DFT results

1. chalcopyrite ZnGeAs₂, P = 0.5 GPa: DFT-HSE06 calculated minimum direct band gap 1.074 eV [expt.: ZnGeAs2 (chalcopyrite, I-42d) at ambient pressure: band gap 1.15 eV (at Γ)]
2. Rb₂SnCl₄I₂ (I4/mmm, tetragonal): GW (G0W0@r²SCAN) calculated minimum direct band gap 3.656 eV, median optical transition energy 10.46 eV
3. rhombohedral perovskite BiAlO₃, (112̄0) plane strained biaxially by -0.5%: DFT-HSE06 calculated minimum direct band gap 4.140 eV
4. Mg₂Zn₃Se₃Te₂ (Cm, monoclinic): B3LYP calculated minimum direct band gap 2.642 eV
5. RuFeP4 (P2/m): r²SCAN+rVV10 calculated minimum direct band gap 0.820 eV
6. C₁₀H₁₂N₂O₈Se₂ (P1̄, triclinic), in the C₁₀H₁₂N₂O₈S₂ lattice: HSE06+D3 calculated minimum direct band gap 5.242 eV
7. RbCdCO₃H (P6̄m2, hexagonal): HSE06@PBE calculated minimum direct band gap 2.663 eV
8. TiMnO₄ (P2₁/c, monoclinic): r²SCANh calculated minimum direct band gap 1.904 eV, maximum local spin moment 2.821 μB
9. C₇H₇BrO₄ (P1̄, triclinic): HSE06+D3 calculated minimum direct band gap 3.866 eV
10. Sr₄Zr₃O₁₀ (I4/mmm, tetragonal), under uniaxial strain of +1% in the [100] direction: DFT-PBEsol calculated minimum direct band gap 3.351 eV
11. CdGeBr₄ (C2/m, monoclinic): r²SCAN+rVV10 calculated minimum direct band gap 3.017 eV
12. ordered Sc₀.₅Ga₀.₅N (R3̄m, rhombohedral), in the InGaN₂ lattice: GW (G0W0@HSE06) calculated minimum direct band gap 3.814 eV
13. CO₂ (P4₂/mnm, tetragonal): DFT (LDA) (remark: doubtful: the pseudopotential, basis or grid may have caused an error) calculated minimum direct band gap 7.582 eV
14. YF₃ (P6₃/mmc, hexagonal): PBE0-1/3 calculated minimum direct band gap 11.82 eV
15. In₆PAs₅ (C222, orthorhombic), (100) plane strained biaxially by +1%: DFT-HSE06 calculated minimum direct band gap 0.400 eV
16. Ba₂TiSnS₆ (P4mm, tetragonal): HSE12s calculated minimum direct band gap 0.650 eV